{"formula": "TiN/(AlN)_11/GaN structure at ε = +0% with In in atomic plane 5 of the channel", "xc": "LDA", "remark": "planes in order from the GaN", "sheet carrier density [10¹²/cm²]": 25.6, "φ_b,mean [eV]": 1.94, "minimum intralayer buckling δ_min of the nitride planes [Å]": 0.55, "2DEG depth z_2DEG [Å]": 9.38, "subband splitting energy [eV]": 0.838}